First-principles data

compound	space group	theory	result
Na₂HgF₅	P4/mmm	PET-MAD-S 1.6 (machine-learned potential)	lowest optical phonon frequency at Γ (imaginary shown as negative) -135.8 cm^-1
Al₂PBi	I-42d	mBEEF	harmonic average of the effective mass of holes over crystal directions 0.265 m0
Ti5Pt3	P-4m2	PET-MAD-S 1.6 (machine-learned potential)	lowest optical phonon frequency at Γ (imaginary shown as negative) 81.87 cm^-1
V₂TaC₂	C2/c	DFT (r2SCAN)	density 9.159 g cm⁻³; avg. NN distance rNN 2.023 Å; a-axis lattice constant 5.212 Å; b lattice parameter 8.764 Å; c lattice constant 5.214 Å; lattice angle β of the conventional cell 110.9 °